TiN(111) covered by 2/3 ML O + 1/3 ML OH, both on the N sites that continue the bulk lattice, O atom (in HO2; bonded to O, and to Ti of the surface) of reacted O2 (turned into HO2 (with H from the slab, on Ti)), coverage 1.08 × 10¹⁴ cm⁻² | r2SCAN+rVV10 (remark: an idealized termination; other products may be lower) | bond length O-O 1.47 Å | bond length O-Ti (to the surface) 1.87 Å | height above the adsorbate-free surface's top heavy atom 2.4 Å
titanium-doped ZrO₂ in the polar Pca2_1 phase, Ti on 6.25% of cation sites, Zr₃₀Ti₂O₆₄ SQS (one configuration), (001) film strained biaxially by -1%, collective polarization reversal, anions crossing the cation planes, Pbcm-mediated | DFT (LDA) (remark: not checked against measurements) | switching barrier 115.3 meV per formula unit | energy of the reversed state relative to the start, with the dopants left in place 0.2 meV per formula unit | spontaneous polarization (half the charge switched along c) 65.8 μC/cm²
Ga1 In1 O4 Zn1 (R3m, rhombohedral), germanium incorporated on the zinc sublattice (GeZn) | DD-RSH-CAM + a hydrogenic model with r2SCAN's band mass (remark: the host's gap may be too wide) | transition level above valence band (+2/+1) 4.36 eV | transition level below conduction band (+2/+1) 0.11 eV | transition level above valence band (+1/0) 4.44 eV | transition level below conduction band (+1/0) 0.03 eV
amorphous SiO₂ at 4.1 OH per nm² with surface O-WF₅* formed via O-H* + WF₆ → O-WF₅* + HF, reaction WF5* + H2 → WHF4* + HF, surface cell area 1.45 nm², p = 10 Pa | transition-state theory on ωB97M-V//r2SCAN+rVV10 (remark: not checked against measurements; one patch of a glass that a learned potential made; the reference surface relaxed to a lower form; the slab has a lower form) | log10 of the net rate per site in s⁻¹, ignoring competing reactions (150 °C) -18.5 | log10 of the net rate per site in s⁻¹, ignoring competing reactions (250 °C) -14.5 | log10 of the net rate per site in s⁻¹, ignoring competing reactions (350 °C) -11.8 | log10 of the net rate per site in s⁻¹, ignoring competing reactions (450 °C) -9.9
gaseous WCl4(NH2), name: amidotetrachlorotungsten | ωB97M-V//ωB97X-D3(BJ) (remark: not checked against measurements) | vertical ionization energy 8.73 eV | adiabatic ionization energy 8.53 eV | vertical electron affinity 2.85 eV | adiabatic electron affinity 3.13 eV | anion vertical detachment energy 3.36 eV
monoclinic HfO2 (P21/c), Hg on Hf's site, net spin 1 μB at charge -3 and 0 μB at charge -4, in a metastable form at charge -3 | HSE06 + one-dimensional multiphonon theory (remark: one charge is never the lowest (negative U); it has rearranged away from the named sites; the repulsion is overstated; such values missed their lab check badly, and real capture can be far faster) | direct multiphonon capture cross-section at 300 K (electron capture at charge -3) 5e-21 cm² | direct multiphonon capture cross-section at 150 K (electron capture at charge -3) 1.2e-22 cm² | direct multiphonon capture cross-section at 450 K (electron capture at charge -3) 2.7e-20 cm² | direct multiphonon capture coefficient at 300 K (electron capture at charge -3) 4.7e-14 cm³/s | activation energy of the capture cross-section near 300 K (electron capture at charge -3) 0.12 eV
Ag1 Ba1 (Pnma, orthorhombic), relaxed using the r2SCAN functional, b the shortest axis and a the longest | r2SCAN + SOC | ballistic conductance per area (across the (001) plane) 0.238 ×10¹⁵ S/m² | ballistic conductance per area (across the (100) plane) 0.228 ×10¹⁵ S/m² | ballistic conductance per area (across the (010) plane) 0.273 ×10¹⁵ S/m² | ballistic conductance per area (across the (110) plane) 0.274 ×10¹⁵ S/m² | ballistic conductance per area (across the (101) plane) 0.243 ×10¹⁵ S/m² | ballistic conductance per area (across the (011) plane) 0.269 ×10¹⁵ S/m²
amorphous In-Ga-Zn-O (In:Ga:Zn = 4:1:1), H atom (of a hydroxyl; nearest O at 0.984 and 1.95 Å; its O has In at 2.12 Å (which has 6 O), In at 2.20 Å (6 O), In at 2.38 Å (6 O)) at interstitial H (charge +1; as a hydroxyl; nearest metals In at 2.7 Å, In at 2.7 Å, In at 2.8 Å, In at 3.0 Å and In at 3.1 Å) | LAK on r2SCAN geometries (remark: such values missed their lab check, which had only other elements; a learned potential made the glass; the structure isn't a minimum in HSE06; includes a lasting rearrangement of the glass) | quadrupole coupling C_Q of ²H 0.234 MHz | field-gradient asymmetry η 0.03
diamond (C), germanium-oxygen pair (GeC–OC), most favourable atomic arrangement for each defect charge | DD-r2SCAN | lowest principal value of the elastic dipole (positive if it expands the crystal) (charge -1, Fermi level at the valence band top) 6.2 eV | middle principal value of the elastic dipole (positive if it expands the crystal) (charge -1, Fermi level at the valence band top) 49.3 eV | highest principal value of the elastic dipole (positive if it expands the crystal) (charge -1, Fermi level at the valence band top) 68.2 eV
Si(111), with one H on each top Si atom, etch step (*Si)GeHF2 + H2O(g) → *SiH + GeHF2(OH)(g) (H2O breaking the last Ge-Si back bond), 1.15 nm² cell | rev-vdW-DF2//r2SCAN+rVV10 (remark: r2SCAN+rVV10 missed its lab check on barriers) | activation barrier (from the adsorbed state) 1.85 eV | transition-state energy (relative to the separated reactants) 1.63 eV | reverse barrier (from the adsorbed products) 1.60 eV | overall barrier (largest rise from any state to a later one, desorption included) 1.85 eV
stack of MoSe2, WSe2 and WSe2 (bottom to top) in AbA BcB CbC stacking, bottom-up stacking notation, uppercase anions, strained into a commensurate 1×1 cell | rev-vdW-DF2 (remark: not checked against measurements) | lattice constant 3.297 Å | interlayer binding energy (per interface) 22.71 meV/Å² | electrostatic potential step (vacuum above minus below) -13.0 mV | out-of-plane 2D polarization (positive upward) -0.115 pC/m
the reaction Ru(EtCp)(dmpd)* → Ru(cyclo[C(CHCH3)CHCHCHCH])(dmpd)* + H* on Ru(0001) precovered with 7.5 NH per nm², 1.59 nm² cell, dmpd: 2,4-dimethylpentadienyl | RPBE//rev-vdW-DF2 (remark: the reactant is unbound in this method, so this means little) | activation barrier from the adsorbed reactant 1.60 eV
hydroxylated monoclinic ZrO₂ (-111) facet with 4.5 μ-OH groups per nm², C atom (in C9H17N2O3Zr; bonded to 3 H and N; one of 4 alike) of the adsorbed product of the step O-Zr(C5H5)(NMe2)2* + O3 → O-Zr(NMe2)2(C5H5O3)* (earlier: ZrCp(NMe2)3 binds at O-H and loses NMe2 as HNMe2), coverage 0.75 × 10¹⁴ cm⁻² | PBEsol ΔSCF on r2SCAN+rVV10 geometries (remark: not checked against measurements; the product may have lower forms) | core-level C 1s binding-energy shift (relative to C bonded to 3 H and N in gaseous ZrCp(NMe2)3) -0.96 eV
bare Mo(110), Cl atom (bonded to Hf, and to Mo of the surface; one of 3 alike) of intact adsorbed HfCl4, coverage 0.89 per nm² | r2SCAN+rVV10 | bond length Cl-Hf 2.47 Å | bond length Cl-Mo (to the surface) 2.61 Å | height above the adsorbate-free surface's top heavy atom 2.7 Å
amorphous In-Ga-Zn oxide (In:Ga:Zn = 1:3:6), O atom (neighbours Ga at 1.84 Å (which has 4 O), Zn at 2.00 Å (4 O), Zn at 2.03 Å (4 O), Zn at 2.04 Å (5 O)), defect-free, quenched sample 1, 1 eV broadening, energy scale calibrated to ZnO's measured peak | r2SCAN with half a core hole (remark: such values missed their lab check; a learned potential made the glass) | onset of the O K-edge absorption (where the cross-section reaches 0.25 Mb) 532.61 eV | centroid of the O K-edge absorption (over 528 to 548 eV) 539.11 eV | peak energy of the O K-edge absorption (1st of 2 peaks) 537.2 eV | peak energy of the O K-edge absorption (2nd of 2 peaks) 538.9 eV
AlH(N(CH₃)₂) adsorbed on the W(110) surface | rev-vdW-DF2 (remark: this method missed its lab check) | formation energy (against Al(s), CH4(g), NH3(g) and H2(g)) -0.55 eV
amorphous Si3N4 with 4.3 NH2 and 4.3 NH per nm², reaction N-H* + Hf(OiPr)4 → N-Hf(OiPr)3* + iPrOH (Hf(OiPr)4 = tetraisopropoxohafnium) at a full inhibitor layer of acetylacetone (enol) (bound by Hacac + NH2* → C5H7O2* + NH3; 3.4 per nm²), 1.16 nm² cell | HSE06-D3(BJ)//r2SCAN+rVV10 (remark: not checked against measurements; crowded by its periodic images; from a constrained structure, not a true saddle; its edge-sharing tetrahedra may be unusually reactive; one patch of a glass that a learned potential made; the slab has a lower form) | activation barrier (from the adsorbed state) 5.77 eV
Mn substituting for Ni at the Σ5 (310)[001] symmetric tilt grain boundary in CsCl-type NiAl, 3.86 solute atoms per nm² | PBEsol + Landauer transport (remark: the same calculation in r2SCAN missed its lab check on pure metals' clean boundaries; what a magnetic solute adds depends strongly on the functional; may not be converged) | specific resistance of one spin channel alone (spin up) 1.22 fΩ m² | specific resistance of one spin channel alone (spin down) 2.17 fΩ m²
bixbyite In₂O₃ (Ia-3, cubic), oxygen self-interstitial (Oᵢ), defect charge of -2 | DFT (r2SCAN) (remark: such values missed their lab check, which had only other elements) | initial-state In 3d binding-energy shift from the perfect crystal (mean over 3 atoms 2.1 Å from the defect's centre) -0.99 eV | initial-state In 3d binding-energy shift from the perfect crystal (one atom 2.2 Å from the defect's centre) -0.66 eV | initial-state In 3d binding-energy shift from the perfect crystal (one atom 3.9 Å from the defect's centre) -0.69 eV
an isolated pair of neutral Fe and La atoms, lowest electronic state found, relative to the separate atoms | scalar-relativistic CCSD(T) (remark: not checked against measurements) | interaction energy (0.45 Å apart) 2979.9 eV | interaction energy (0.5 Å apart) 2120.5 eV | interaction energy (0.6 Å apart) 1146.6 eV | interaction energy (0.7 Å apart) 667.8 eV | interaction energy (0.8 Å apart) 395.2 eV | interaction energy (0.9 Å apart) 232.0 eV
cassiterite (SnO₂), interstitial arsenic (Asᵢ) | DFT (r2SCAN) (remark: the guest may have taken a host atom's site) | Bader charge of the As atom (defect charge +3) 1.87 e
pair of neutral Be and Kr atoms in vacuum, lowest electronic state found, positive when Kr carries the partial positive charge | scalar-relativistic r2SCAN | dipole moment (2.4 Å apart) 3.01 D | dipole moment (2.6 Å apart) 2.19 D | dipole moment (2.8 Å apart) 1.54 D | dipole moment (3 Å apart) 1.05 D | dipole moment (3.25 Å apart) 0.63 D | dipole moment (3.5 Å apart) 0.37 D
bridged organosilica glass (SiCOH) with 25% CH₂ and 75% O bridges (simulated as Si₃₂C₁₆O₄₈H₃₂), reaction Si-O + H2O → Si-OH + H-O of one molecule with one Si-O bond, TS structure, for one Si–O bond (1.63 Å, Si–O–Si angle 138°) chosen for a low-lying TS, with 3 O and 1 C around the attacked Si and 2 Si around the leaving O | r2SCAN+rVV10 (remark: the glass is a bond-switching model; the highest of 2 saddles) | Bader charge of the attacked Si 3.12 e | Bader charge of the leaving O -1.48 e | Bader charge of the molecule's O -1.43 e | Bader charge of the transferred H 0.66 e
asymmetric 48.6° grain boundary (2 -5 0)/(-14 -1 8) (Σ87) in L12 Al3Sc | DFT (r2SCAN) | radius of the largest interstitial hole, to the nearest nucleus 2.35 Å
gaseous (CH2SiH2)3, name: 1,3,5-trisilacyclohexane | ωB97M-V//ωB97X-D3(BJ) | vertical ionization energy 10.28 eV | adiabatic ionization energy 9.37 eV
non-crystalline In-Zn oxide of metal composition In:Zn = 5:1, In atom (bonded to 6 O; 3.85 Å from the defect) at an O vacancy (charge +2; the missing O was bonded to 3 In and 1 Zn; nearest metals Zn at 2.5 Å, In at 2.6 Å, In at 2.7 Å, In at 2.7 Å and In at 3.0 Å) | DFT (r2SCAN) (remark: not checked against measurements; a learned potential made the glass; without the cell's charged background, about 0.2 eV higher per unit of positive charge; with the core hole its sign may differ) | initial-state In 1s binding-energy shift (relative to its element's mean in the defect-free film) 0.01 eV | initial-state In 1s binding-energy shift (relative to the same atom without the defect) 0.14 eV
the gas-phase dissociative ionization e⁻ + AsCl2(NCO) → AsCl2 + NCO⁺ + 2 e⁻ | CCSD(T)//ωB97X-D3(BJ) (remark: not checked against measurements) | thermochemical threshold energy at 0 K 14.97 eV
wurtzite AlN co-doped with Zn (8.33% of cation sites) and Zr (8.33% of cation sites), (0001) thin film under -2% biaxial strain, one quasirandom Al₄₀Zn₄Zr₄N₄₈ supercell, monodomain state | DFT-PBEsol (remark: the same calculation in r2SCAN+rVV10 missed its lab check) | piezoelectric constant d33,f of a clamped film (along its normal) 4.25 pm/V
MoO(OH)Cl₂_ads + H_ads → MoOCl₂_ads + H₂O_ads on the Si termination of hexagonal MoSi₂(10-11) | RPBE//rev-vdW-DF2 | activation barrier from the separately adsorbed reactants 1.61 eV
organosilicate glass (SiCOH) with one methyl group to each Si (modelled as Si22C22O33H66), reaction Si-O + H2O → Si-OH + H-O of one molecule with one Si-O bond, at one 1.62 Å bond picked as typical, with the attacked Si bonded to 3 O and 1 C, and the leaving O to 2 Si at an angle of 168° to the bond | r2SCAN on r2SCAN+rVV10 geometries (remark: barely checked against measurements; the glass is a bond-switching model; probably about 0.2 eV too low, to judge by coupled cluster on molecules) | transition-state energy (relative to the free gas and the empty glass) 1.37 eV | activation barrier (from the molecule's lowest state beside the bond) 1.47 eV
bare (111)-oriented copper surface, C atom (in CCl2; bonded to 2 Cl) of reacted CCl4 (split into CCl2 (on Cu) and 2 × Cl (on Cu)), coverage 1.14 × 10¹⁴ cm⁻² | RPBE ΔSCF on r2SCAN+rVV10 geometries (remark: its lab check passed, but had no case like this; other products may be lower) | core-level C 1s binding energy (from the Fermi level, calibrated to one measured line) 284.12 eV
pair of neutral Ru and In atoms in vacuum, lowest state found, E(AB) − E(A) − E(B) | scalar-relativistic Hartree-Fock (remark: not checked against measurements) | interaction energy (1.4 Å apart) 48.23 eV | interaction energy (1.5 Å apart) 32.85 eV | interaction energy (1.6 Å apart) 21.83 eV | interaction energy (1.8 Å apart) 9.663 eV | interaction energy (2 Å apart) 4.123 eV | interaction energy (2.2 Å apart) 1.622 eV